Simulation summary

carbon diselenide (CSe2) [Cmce]
functional: mTASK
harmonic average of the effective mass of holes over crystal directions: 1.409 m_e